{"compound": "InGaZnO4 (amorphous, low density, 4.75 g/cm³)", "system": "Zn atom (bonded to 4 O at 1.92 to 2.00 Å), non-defective cell, melt-quench realization 4", "method": "r2SCAN with semicore states", "remark": "such values missed their lab check; a learned potential made the glass", "quadrupole coupling C_Q of ⁶⁷Zn [MHz]": -18.9}